First-principles data

Formula; Space group; Method; net magnetic moment μ [μ_B/atom]
CuMg4V2O10; P1; HSE06 hybrid DFT; 0.00
MgMn6O12; Cc; r²SCAN+U; 0.00
Re3Ge; R-3c; r2SCAN meta-GGA; 0.00
KSr2Ti2OsO9; P21/m; r²SCAN+U; 0.00